When Al(CH3)2I adsorbed on Mo(111) is calculated with r2SCAN+rVV10//rev-vdW-DF2 (remark: the same calculation in rev-vdW-DF2 missed its lab check; some starts fell apart, so it may be short-lived), the adsorption energy E_ads (negative = bound) is -4.02 eV and the energy of formation from Al(s), CH₄(g), HI(g) and H₂(g) is -3.69 eV.